Calculated properties

crystal & symmetry & theory & result \\
\hline
Mn$_{3}$Si$_{2}$Te$_{6}$ & P$\bar{3}$1c & r²SCAN+rVV10 & electron effective mass m* 0.44 m_0 \\
Ta$_{3}$NbGe$_{2}$C$_{2}$ & P3m1 & r²SCAN & compression modulus 220 GPa \\
Ca$_{5}$Ag$_{2}$Sn$_{5}$ & C2/m & r²SCAN & interband ε$_{2}$ at 3 eV 15; interband ε$_{2}$ at 5 eV 4.8 \\
La2MgAg3 & P-3m1 & r²SCAN & electronic density of states at the Fermi level N(E$_{F}$) 0.76 per eV per atom \\